DFT results

* TiSi in Pnma, Ir on Si's site, rich limits set by the pure elements or spontaneous vacancies, ignoring other compounds: r2SCAN (remark: not checked against measurements) solution energy of Ir under Ti-rich conditions, relative to bulk Ir -0.92 eV, solution energy of Ir under Si-rich conditions, relative to bulk Ir 0.69 eV
* conversion of H3PO4 and Sn(OH)3(NHSnF3) to SnF3(OP(O)(OH)2) and Sn(OH)3(NH2) in aqueous medium, 1 mol dm⁻³ in pure water, undissociated forms, no explicit solvent: r2SCAN-D4/SMD//B3LYP-D4 (remark: checked against only a few measurements) reaction Gibbs energy ΔrG at 25 °C 8.6 kJ mol⁻¹
* tetragonal hafnium(IV) silicate in I41/amd, complex formed by a substitutional F impurity at the O site and a substitutional Al impurity at the Si site, minimum-energy configuration at every charge state: HSE06 (remark: not checked against measurements) ΔEf (q = 0) at a hydrostatic volume change ΔV/V0 = -1.5% 93 meV, ΔEf (q = 0) at a hydrostatic volume change ΔV/V0 = +1.5% -93 meV, formation enthalpy change of the defect in charge state 0 with -2% equibiaxial strain in the (001) plane 69 meV, formation enthalpy change of the defect in charge state 0 with +2% equibiaxial strain in the (001) plane -52 meV, strain-induced shift in formation energy for the lowest-energy defect orientation, uniaxial stress along [100], -1% strain, q = 0 -14 meV, strain-induced shift in formation energy for the lowest-energy defect orientation, uniaxial stress along [100], +1% strain, q = 0 -42 meV
* amorphous In-Ga-Zn oxide (In:Ga:Zn = 2:3:1), O atom (neighbours Ga at 1.83 Å (which has 4 O), Ga at 1.94 Å (5 O), Zn at 2.25 Å (5 O), In at 2.38 Å (6 O); 2.39 Å from the defect) at an O vacancy (charge +2; the missing O was bonded to 2 Ga and 1 Zn; nearest metals Zn at 1.6 Å, Ga at 2.4 Å, Ga at 2.7 Å, Zn at 3.5 Å and Ga at 3.5 Å): r2SCAN with half a core hole (remark: such values missed their lab check; a learned potential made the glass) shift in the O K-edge absorption threshold with respect to the same atom without the defect 0.26 eV, centre-of-gravity shift of the O K-edge absorption spectrum with respect to the same atom in the defect-free cell -0.38 eV
* zinc-blende ZnS in F-43m, Pt on Zn's site, with the pure elements as reservoirs: rev-vdW-DF2 with HSE06 band edges (remark: not checked against measurements) energy of defect formation with the Fermi level at the gap centre 3.19 eV, ground-state defect charge for EF − EV = Eg/2 0.00 e
* Si40C44H60 model of a-SiC:H at 42 at% H, reaction Si-H + HBr → Si-Br + H2 of one molecule with one Si-H bond, cleavage of one typical 1.48 Å bond between the attacked Si (bonded to 1 H, 3 C) and H (bonded to 1 Si): r2SCAN+rVV10 (remark: this method missed its lab check on reaction energies; the glass is a bond-switching model) ΔG of reaction with the byproduct outgassed at 25 °C, 1 bar per gas -0.31 eV, ΔG of reaction with the byproduct outgassed at 400 °C, 1 bar per gas -0.20 eV, ΔG of reaction with the byproduct outgassed at 900 °C, 1 bar per gas -0.09 eV
* a free-standing (100) film of 6 cation layers cut from antipolar orthorhombic (Pbca) Hf0.5Zr0.5O2, indexed on a 10.0 × 5.2 × 5.1 Å cell, Hf and Zr in alternate planes, with 1 × (O replaced by 2 Cl) on each face per 27 Å² cell: r2SCAN+rVV10 (remark: not checked against measurements; the k-mesh can miss a band edge) electron affinity measured from the bulk EC to the mean of the two surface vacuum levels 4.52 eV
* aqueous cleavage of the Si-O bond of SiF-O at a corner of the cage Si4O6, whose other corners bear H (a cluster model of SiO2) by water (helped by H3PO4), 1 M etchant, 3 more waters treated explicitly, associative channel: ωB97M-V/SMD//B3LYP-D4 (remark: this method missed its lab check) ΔG(separated reactants → product complex) at 25 °C -62.5 kJ mol⁻¹
* clean β-Si3N4(10-10) surface, surface Si atom (bonded to 4 N; 0.6 Å below the adsorbate-free surface's top heavy atom; one of 3 alike) beside intact adsorbed SiMe3(NMe2), surface coverage 0.76 nm⁻²: PBEsol ΔSCF on r2SCAN+rVV10 geometries (remark: its lab check passed, but had no case like this; a bond of the surface opens) Si 2p3/2 core-level binding energy (CLBE, from the surface's pre-adsorption vacuum level, aligned to one measured peak) 108.03 eV, silicon 2p3/2 core-electron binding energy shift (ΔCEBE) from the same level in the substrate 0.76 eV
* 2H-aluminium nitride, complex formed by a substitutional Ge impurity at the Al site and a substitutional Ga impurity at the Al site, charge 0, spin 1/2, about Cs symmetry, nucleus: Al with 4 N at 1.86 to 1.90 Å, 3.16 Å from the atom with the most spin, mean of 2 alike: HSE06 (remark: this charge is never the stable one) e²qQ/h of ²⁷Al 2.05 MHz, asymmetry parameter η 0.57, spin-up minus spin-down electron count in the atom's Voronoi cell 0.010 electrons, s contribution to the site's PAW-sphere spin magnetisation 0.001 electrons, l = 1 component of the spin population in the atom's PAW sphere 0.002 electrons, d-projected spin magnetization within the atom's PAW sphere 0.002 electrons
* a free-standing (101) film of 6 cation layers cut from anatase (I41/amd) TiO2, 2×1 cell, bare, doped with 1 La for Ti and 1 interstitial H per 39 Å² cell, dopants in the second cation layer: one-shot HSE06 on r2SCAN+rVV10 orbitals and geometries (remark: not checked against measurements; the k-mesh can miss a band edge) ionisation energy I for the face near the dopant sites 8.11 eV, ionisation energy of the far face 8.30 eV
* reaction Al(CH3)* → Al* + CH3* on Al/Ir-terminated IrAl(110) precovered with 9.8 Al per nm², in-plane cell area 1.02 nm²: harmonic transition-state theory on rev-vdW-DF2 (remark: this method missed its lab check on clean surfaces' barriers; the search may have missed a lower arrangement of the layer) lg(k_rev/s⁻¹) at 300 °C, site-normalised, unit coverages 6.3